First-principles data

At the HSE06 on r2SCAN geometries level, an H atom (of a hydroxyl; nearest O at 0.972 and 1.91 Å; its O has Zn at 1.94 Å (which has 4 O), In at 2.09 Å (5 O)) at interstitial H (charge +1; as a hydroxyl; nearest metals In at 2.6 Å, Ga at 2.7 Å, Zn at 2.7 Å, Zn at 2.8 Å and Ga at 3.0 Å) in amorphous InGaZnO4 (remark: such values missed their lab check, which had only other elements; a learned potential made the glass) shows a ²H quadrupole coupling constant C_Q of 0.272 MHz and a η (EFG) of 0.04.
According to r2SCAN, an H atom (of a hydroxyl; nearest O at 0.999 and 1.68 Å; its O has In at 2.20 Å (which has 6 O), In at 2.23 Å (6 O), In at 2.27 Å (5 O)) at interstitial H (charge +1; as a hydroxyl; nearest metals In at 2.6 Å, In at 2.6 Å, In at 2.7 Å, Ga at 2.8 Å and Ga at 2.9 Å) in amorphous oxide with a metal composition of In:Ga:Zn = 3:1:2 (remark: such values missed their lab check, which had only other elements; a learned potential made the glass) has a ²H quadrupole coupling constant C_Q of 0.194 MHz and a η (EFG) of 0.06.
According to LAK on r2SCAN geometries, an H atom (neighbours Ga at 1.64 Å (which has 3 O), Zn at 1.71 Å (3 O); nearest O at 2.72 and 2.73 Å) at an O vacancy holding two H (charge 0; as two H on metals; the missing O was bonded to 2 Ga and 1 Zn; nearest metals Ga at 1.7 Å, Zn at 2.0 Å, Ga at 2.0 Å, Ga at 3.1 Å and In at 3.4 Å) in amorphous oxide with a metal composition of In:Ga:Zn = 1:3:2 (remark: such values missed their lab check, which had only other elements; a learned potential made the glass) has a ²H quadrupole coupling constant C_Q of 0.101 MHz and a η (EFG) of 0.01.
At the r2SCAN level, an H atom (of a hydroxyl; nearest O at 0.968 and 2.11 Å; its O has Zn at 1.96 Å (which has 4 O), In at 2.22 Å (6 O)) at interstitial H (charge -1; as a hydroxyl; nearest metals Zn at 2.4 Å, Ga at 2.9 Å, In at 2.9 Å, In at 2.9 Å and In at 3.0 Å) in amorphous oxide with a metal composition of In:Ga:Zn = 2:1:1 (remark: such values missed their lab check, which had only other elements; a learned potential made the glass; it may ionize in a larger cell; metals trap two of the electrons, and in HSE06 such forms are almost never as stable as charge +1) shows a ²H quadrupole coupling constant C_Q of 0.291 MHz and a η (EFG) of 0.04.
At the r2SCAN level, an H atom (of a hydroxyl; nearest O at 0.981 and 1.93 Å; its O has In at 2.23 Å (which has 6 O), Zn at 2.29 Å (4 O), In at 2.34 Å (6 O)) at interstitial H (charge -1; as a hydroxyl; nearest metals In at 2.6 Å, In at 2.7 Å, In at 2.7 Å, Zn at 2.8 Å and Ga at 2.9 Å) in amorphous oxide with a metal composition of In:Ga:Zn = 5:1:6 (remark: such values missed their lab check, which had only other elements; a learned potential made the glass; metals trap two of the electrons, and in HSE06 such forms are almost never as stable as charge +1; includes a lasting rearrangement of the glass) shows a ²H quadrupole coupling constant C_Q of 0.248 MHz and a η (EFG) of 0.05.
At the LAK on r2SCAN geometries level, an H atom (of a hydroxyl; nearest O at 1.003 and 1.65 Å; its O has Zn at 2.03 Å (which has 4 O), Zn at 2.04 Å (4 O), Zn at 2.09 Å (4 O)) at interstitial H (charge +1; as a hydroxyl; nearest metals Zn at 2.3 Å, Zn at 2.4 Å, Zn at 2.4 Å, Zn at 2.6 Å and Zn at 2.6 Å) in amorphous In-Zn oxide (In:Zn = 1:3) (remark: such values missed their lab check, which had only other elements; a learned potential made the glass) shows a ²H quadrupole coupling constant C_Q of 0.180 MHz and a η (EFG) of 0.02.
At the r2SCAN level, an H atom (of a hydroxyl; nearest O at 0.981 and 1.87 Å; its O has Ga at 1.92 Å (which has 4 O), Ga at 1.99 Å (5 O)) at interstitial H (charge +1; as a hydroxyl; nearest metals Ga at 2.4 Å, Ga at 2.4 Å, Ga at 2.7 Å, Ga at 2.8 Å and Ga at 3.2 Å) in amorphous In-Ga-Zn oxide (In:Ga:Zn = 1:2:1) (remark: such values missed their lab check, which had only other elements; a learned potential made the glass; includes a lasting rearrangement of the glass) shows a ²H quadrupole coupling constant C_Q of 0.242 MHz and a η (EFG) of 0.09.
According to r2SCAN, an H atom (of a hydroxyl; nearest O at 0.965 and 2.66 Å; its O has Zn at 2.04 Å (which has 4 O), In at 2.20 Å (6 O), Zn at 2.25 Å (4 O)) at interstitial H (charge +1; as a hydroxyl; nearest metals Zn at 2.6 Å, In at 2.7 Å, Zn at 2.8 Å, In at 2.9 Å and In at 3.2 Å) in amorphous indium zinc oxide with an atomic In:Zn ratio of 5:1 (remark: such values missed their lab check, which had only other elements; a learned potential made the glass) has a ²H quadrupole coupling constant C_Q of 0.308 MHz and a η (EFG) of 0.04.
According to r2SCAN, an H atom (of a hydroxyl; nearest O at 1.004 and 1.72 Å; its O has Ga at 1.92 Å (which has 4 O), Zn at 2.09 Å (4 O), Zn at 2.14 Å (4 O)) at interstitial H (charge +1; as a hydroxyl; nearest metals Ga at 2.5 Å, Zn at 2.5 Å, Zn at 2.5 Å, Zn at 2.6 Å and Zn at 2.9 Å) in amorphous In-Ga-Zn oxide (In:Ga:Zn = 1:1:4) (remark: such values missed their lab check, which had only other elements; a learned potential made the glass) has a ²H quadrupole coupling constant C_Q of 0.187 MHz and a η (EFG) of 0.02.
At the HSE06 on r2SCAN geometries level, an H atom (neighbours Ga at 1.53 Å (which has 3 O); nearest O at 2.62 and 2.64 Å) at interstitial H (charge -1; as H on metal; nearest metals Ga at 1.5 Å, Ga at 3.0 Å, Ga at 3.1 Å, Ga at 3.1 Å and Ga at 3.2 Å) in amorphous Ga2O3 (remark: such values missed their lab check, which had only other elements; a learned potential made the glass; usually not the lowest form at this charge) shows a ²H quadrupole coupling constant C_Q of 0.084 MHz and a η (EFG) of 0.06.
According to LAK on r2SCAN geometries, an H atom (of a hydroxyl; nearest O at 0.970 and 1.98 Å; its O has Zn at 1.96 Å (which has 3 O), In at 2.08 Å (6 O)) at an O vacancy holding two H (charge +2; as one H on metal and a hydroxyl; the missing O was bonded to 3 In and 1 Zn; nearest metals In at 2.0 Å, Zn at 2.1 Å, In at 2.3 Å, In at 2.7 Å and Ga at 3.1 Å) in amorphous oxide with a metal composition of In:Ga:Zn = 4:2:3 (remark: such values missed their lab check, which had only other elements; a learned potential made the glass) has a ²H quadrupole coupling constant C_Q of 0.279 MHz and a η (EFG) of 0.08.
According to LAK on r2SCAN geometries, an H atom (neighbours Zn at 1.65 Å (which has 3 O), In at 1.86 Å (4 O); nearest O at 2.59 and 2.60 Å) at interstitial H (charge -1; as H on metal; nearest metals Zn at 1.6 Å, In at 1.9 Å, Zn at 2.7 Å, Zn at 2.8 Å and Zn at 2.8 Å) in amorphous In-Zn oxide (In:Zn = 1:2) (remark: such values missed their lab check, which had only other elements; a learned potential made the glass; the structure isn't a minimum in HSE06; usually not the lowest form at this charge) has a ²H quadrupole coupling constant C_Q of 0.055 MHz and a η (EFG) of 0.65.
According to r2SCAN, an H atom (neighbours Ga at 1.69 Å (which has 3 O), Ga at 1.73 Å (4 O); nearest O at 2.50 and 2.56 Å) at an O vacancy holding two H (charge 0; as two H on metals; the missing O was bonded to 3 Ga; nearest metals Ga at 1.6 Å, Ga at 2.0 Å, Ga at 2.1 Å, Ga at 3.5 Å and Ga at 3.5 Å) in amorphous gallium zinc oxide with an atomic Ga:Zn ratio of 5:1 (remark: such values missed their lab check, which had only other elements; a learned potential made the glass) has a ²H quadrupole coupling constant C_Q of 0.068 MHz and a η (EFG) of 0.27.
According to r2SCAN, an H atom (neighbours Zn at 1.66 Å (which has 3 O), Zn at 1.67 Å (3 O); nearest O at 2.69 and 2.73 Å) at an O vacancy holding one H (charge +1; as H on metal; the missing O was bonded to 1 Ga and 2 Zn; nearest metals Zn at 1.7 Å, Zn at 1.8 Å, Ga at 2.6 Å, Zn at 3.1 Å and Ga at 3.2 Å) in amorphous oxide with a metal composition of In:Ga:Zn = 1:1:2 (remark: such values missed their lab check, which had only other elements; a learned potential made the glass) has a ²H quadrupole coupling constant C_Q of 0.062 MHz and a η (EFG) of 0.47.
According to HSE06 on r2SCAN geometries, an H atom (of a hydroxyl; nearest O at 0.977 and 2.88 Å; its O has Zn at 2.01 Å (which has 4 O), Zn at 2.03 Å (4 O), Zn at 2.10 Å (4 O)) at interstitial H (charge -1; as a hydroxyl; nearest metals In at 2.3 Å, Zn at 2.4 Å, Zn at 2.5 Å, Zn at 2.5 Å and Zn at 2.6 Å) in amorphous In-Zn oxide (In:Zn = 1:5) (remark: such values missed their lab check, which had only other elements; a learned potential made the glass; metals trap two of the electrons, and in HSE06 such forms are almost never as stable as charge +1) has a ²H quadrupole coupling constant C_Q of 0.264 MHz and a η (EFG) of 0.04.
At the HSE06 on r2SCAN geometries level, an H atom (neighbours Ga at 1.71 Å (which has 4 O), Zn at 1.80 Å (3 O); nearest O at 2.59 and 2.66 Å) at an O vacancy holding one H (charge +1; as H on metal; the missing O was bonded to 1 Ga and 2 Zn; nearest metals Ga at 1.8 Å, Zn at 2.0 Å, Zn at 2.3 Å, Zn at 2.9 Å and Zn at 3.2 Å) in amorphous oxide with a metal composition of In:Ga:Zn = 5:1:3 (remark: such values missed their lab check, which had only other elements; a learned potential made the glass) shows a ²H quadrupole coupling constant C_Q of 0.059 MHz and a η (EFG) of 0.35.
According to HSE06 on r2SCAN geometries, an H atom (of a hydroxyl; nearest O at 0.976 and 2.04 Å; its O has In at 2.15 Å (which has 6 O), In at 2.23 Å (5 O), In at 2.43 Å (5 O)) at interstitial H (charge -1; as a hydroxyl; nearest metals In at 2.6 Å, In at 2.6 Å, Zn at 2.7 Å, In at 2.7 Å and Zn at 2.7 Å) in amorphous indium zinc oxide with an atomic In:Zn ratio of 1:1 (remark: such values missed their lab check, which had only other elements; a learned potential made the glass; the structure isn't a minimum in HSE06; it may ionize in a larger cell; metals trap two of the electrons, and in HSE06 such forms are almost never as stable as charge +1; includes a lasting rearrangement of the glass) has a ²H quadrupole coupling constant C_Q of 0.268 MHz and a η (EFG) of 0.04.
According to HSE06 on r2SCAN geometries, an H atom (of a hydroxyl; nearest O at 0.971 and 2.26 Å; its O has Zn at 2.02 Å (which has 4 O), Zn at 2.05 Å (5 O)) at an O vacancy holding two H (charge +2; as one H on metal and a hydroxyl; the missing O was bonded to 1 Ga and 3 Zn; nearest metals Ga at 1.9 Å, Zn at 1.9 Å, Zn at 2.1 Å, Zn at 2.8 Å and Zn at 3.3 Å) in amorphous Ga-Zn oxide (Ga:Zn = 1:2) (remark: such values missed their lab check, which had only other elements; a learned potential made the glass) has a ²H quadrupole coupling constant C_Q of 0.288 MHz and a η (EFG) of 0.01.